{"formula": "TaSn4S10", "sg": "P-3m1", "xc": "GGA-PBEsol", "near-Fermi-level density of states (DOS, window half-width ≈ 0.4 eV) [states/eV per atom]": 0.164}
{"formula": "Pb2SnTiO6", "sg": "P4/mmm", "xc": "r²SCAN", "remark": "doubtful: it includes the strain energy of another functional's geometry", "formation energy from the elements [eV atom⁻¹]": -2.07}
{"formula": "Co3NiSiGe", "sg": "P3m1", "xc": "GGA-PBEsol", "unit cell dimension a [Å]": 3.910, "unit-cell parameter c [Å]": 4.901, "crystal density [g/cm³]": 8.602, "mean nearest-neighbour distance [Å]": 2.325}
{"formula": "B2CSe", "sg": "P3m1", "xc": "GW (G0W0@PBE)", "computed lowest direct bandgap [eV]": 4.189}
{"formula": "ScInGa2O6", "sg": "R3", "xc": "PW91", "remark": "doubtful", "hole effective mass (harmonic mean over directions) [mₑ]": 1.981}
{"formula": "ordered TiSi0.5Ge0.5", "sg": "Pmmm", "case": "uniaxial ε_[001] = -3%, ε_⊥ = 0", "xc": "MACE-MPA-0 (machine-learned potential)", "elastic strain energy [meV atom⁻¹]": 4.772, "σ_uniaxial (tensile > 0) [GPa]": -3.348}
{"formula": "GeSiN2O", "sg": "Cm", "case": "uniaxial [100] strain of -1%", "xc": "HSE06@PBE", "computed lowest direct bandgap [eV]": 4.948}
{"formula": "TeMoO6", "sg": "P2_1/m", "xc": "r²SCAN", "computed band gap [eV]": 0.00}
{"formula": "C15 ThRu2", "case": "(001) in-plane biaxial strain of -1%", "xc": "r²SCAN", "crystal density [g/cm³]": 12.97, "mean nearest-neighbour distance [Å]": 2.829, "d_min(Th–first shell) [Å]": 3.142, "longest center-to-vertex distance in the Th coordination polyhedron [Å]": 3.306, "out-of-plane strain normal to (001) [%]": 1.964}
{"formula": "Ga4AlSb5", "sg": "I-4", "xc": "LAK", "hole effective mass (harmonic mean over directions) [mₑ]": 0.115}
{"formula": "TiNi2Al", "sg": "Fm-3m", "xc": "r²SCAN", "atomic volume [Å^3/atom]": 12.5}
{"formula": "SiO2", "sg": "P6_222", "case": "(10-10) in-plane biaxial strain of +1%", "xc": "GGA-PBE", "computed band gap [eV]": 5.53, "measured": "unstrained SiO2 (quartz, P3121): band gap 9.0 eV (approximate)"}
{"formula": "ordered In0.75Ga0.25P", "sg": "R3m", "case": "(0001) in-plane biaxial strain of -0.8%", "xc": "GFN1-xTB (tight binding)", "elastic strain energy [meV atom⁻¹]": 1.283, "average in-plane stress (tensile positive) [GPa]": -1.020}
{"formula": "3R-MoS2", "case": "(0001) in-plane biaxial strain of +1.5%", "xc": "r²SCAN+rVV10", "elastic strain energy [meV atom⁻¹]": 6.731, "average in-plane stress (tensile positive) [GPa]": 4.096}
{"formula": "Na2Si2O5", "sg": "P4/mmm", "xc": "r²SCAN", "remark": "doubtful", "hole effective mass (harmonic mean over directions) [mₑ]": 1.166}
{"formula": "AlB2-type ZrB2", "sg": "P6/mmm", "case": "(0001) in-plane biaxial strain of -1.2%", "xc": "PET-MAD-S 1.6 (machine-learned potential)", "lowest zone-centre optic mode frequency (negative when imaginary) [cm^-1]": 429.0}